Simulation summary

| crystal | symmetry | case | method | remark | substitution energy [eV] |
|---|---|---|---|---|---|
| TiTa2VC3 | R3m | Si substituting for C (next to 3 Ta and 3 V), 1 in 12 | HSE06 | - | 1.83 |
| rhombohedral BaBiO3 | R-3 | Na substituting for Ba, 1 in 6 | rev-vdW-DF2 | - | 3.96 |
| TiMo3Si2C6 | P3m1 | V substituting for Ti, 1 in 4 | r2SCAN | - | 0.60 |
| C15 TaV2 | Fd-3m | Ga substituting for V, 1 in 16 | r2SCAN | - | -0.99 |
| HfTi₅N₅ | P1̄ | C_N (site 1 of 3), on 1 of 15 sublattice sites | SevenNet-0 (machine-learned potential) | - | 1.78 |
| austenite (Fe) | - | Au_Fe, on 1 of 27 sublattice sites | r2SCAN | - | 0.25 |
| YZr₂N₃ | I4/mmm | P_N (next to 1 Y and 5 Zr), on 1 of 15 sublattice sites | LDA | doubtful: it includes the strain energy of another functional's geometry | 3.13 |
| hexagonal CdTe | - | Mn_Cd, on 1 of 18 sublattice sites | r2SCAN | - | -0.06 |
| Rb3IrO4 | I4/mmm | Rh substituting for Ir, 1 in 4 | PET-OMat-S (machine-learned potential) | - | 1.00 |
| CaNb₂Ir₂ | I4/mmm | Ta_Nb, on 1 of 10 sublattice sites | vdW-DF2 | - | -0.11 |
| Cr3C2 | R-3c | W substituting for Cr, 1 in 24 | r2SCAN | doubtful: the cells may be in different spin or electronic states, so their differences needn't come from the stated change | 0.00 |
| ordered Sr₀.₅Ca₀.₅Bi₃ | P4/mmm | Ge_Bi (next to 8 Bi and 4 Sr), on 1 of 24 sublattice sites | PBEsol | doubtful | 0.50 |
| Cs₂RbAlCl₆ | Fm3̄m | Sr_Rb, on 1 of 4 sublattice sites | r2SCAN | - | 1.12 |
| Cu3PSe4 | Pmn21 | Ga substituting for Cu (site 1 of 2), 1 in 12 | HSE06 | doubtful: it includes the strain energy of another functional's geometry | 1.22 |
| Sr₂Bi₂O₅ | P2₁/m | Zr_Bi (site 1 of 2), on 1 of 8 sublattice sites | HSE06 | doubtful: it includes the strain energy of another functional's geometry | -4.45 |
| V₁₂Al₃Ge | Pmmm | Zn_Al (site 2 of 2), on 1 of 6 sublattice sites | r2SCAN | - | 0.76 |
| SrFe₂OSe₂ | Pmmn | Na_Sr, on 1 of 4 sublattice sites | PBEsol | not the ground state; doubtful | 2.28 |
| Cu₃SbSe₄ | I4̄2m | In_Sb, on 1 of 4 sublattice sites | PBEsol | - | -1.06 |
| GeSi₃C₃Sn | Amm2 | B_C (4-fold site), on 1 of 12 sublattice sites | r²SCAN+D3(BJ)-ATM | - | -0.11 |
| AsP | P21/m | Pb substituting for As, 1 in 16 | rVV10 | - | 0.35 |
| Mg2AuGa2 | C2/m | Al substituting for Mg (9-fold site), 1 in 12 | r2SCAN | - | 0.64 |
| Sc9ZrAl2 | P4/mmm | Cd substituting for Al, 1 in 4 | PBEsol | - | 0.40 |
| Ga3Al2P2As3 | Cm | Si substituting for Al (site 2 of 2), 1 in 6 | PET-OMat-S+D3(BJ) (machine-learned potential) | - | 1.07 |
| La₄AgZn₂Al | R3̄m | Ga_Al, on 1 of 4 sublattice sites | HSE06 | - | -0.41 |